DFT results

1. KLiYF5 (KLYF) (P21/c), interstitial fluorine (F(i)), defect formation energy minimized over growth conditions: r2SCAN with HSE06 band edges formation energy (E_F = E_g/2) -0.75 eV
2. CoNbO4 (C2/m), C on O's site, site 4i at 0.26 0 0.64, in equilibrium with the phases into which the crystal would decompose: r2SCAN with HSE06 band edges (remark: further charges may be stable) formation energy (E_F = E_g/2) 7.12 eV
3. β-lead(II) oxide (Pbcm), lithium at the lead position (LiPb), defect formation energy minimized over growth conditions: r2SCAN+rVV10 with HSE06 band edges (remark: further charges may be stable) formation energy (E_F = E_g/2) 0.62 eV
4. Cu2AlBSe4 (I-4), Cu vacancy, site 2c at 0 0.5 0.25, in the growth that favours it most: r2SCAN with HSE06 band edges formation energy (E_F = E_g/2) -0.70 eV
5. NaRhZrO4 (Imma), zirconium-on-rhodium antisite defect (ZrRh), defect formation energy minimized over growth conditions: r2SCAN with HSE06 band edges formation energy (E_F = E_g/2) 0.44 eV
6. Dy2O3 (dysprosium oxide) (P-3m1), fluorine at the oxygen position (FO), Wyckoff position 2d (1/3, 2/3, 0.65), most favorable growth conditions for the defect: r2SCAN with HSE06 band edges formation energy (E_F = E_g/2) -0.99 eV
7. CsDyS4 (P4/nbm), S vacancy, in the growth that favours it most: r2SCAN+rVV10 with HSE06 band edges formation energy (E_F = E_g/2) 1.23 eV
8. bixbyite yttrium oxide, boron at the yttrium position (BY), 8a site at x = 0, y = 0, z = 0, growth conditions giving the lowest defect formation energy: r2SCAN with HSE06 band edges (remark: further charges may be stable) formation energy (E_F = E_g/2) 3.19 eV